Computed values

DFT (LDA) predicts that cubic ordered Sn0.25Si0.75C (P-43m) has an incompressibility of 205 GPa.

DFT (PBE) gives cubic ordered AlAs0.25P0.75 (P-43m) an incompressibility of 79 GPa.